Calculated properties

r²SCAN predicts that Hf3V8Sn in P3m1 has a formation energy of -0.02 eV/atom.
r²SCAN gives Li1 O7 P2 Sb1 in P2₁ an energy above hull of 37 meV/atom, a cohesive energy of 4.98 eV/atom, a density of 3.22 g/cm³ and a formation energy with spin-orbit coupling of -2.180 eV/atom.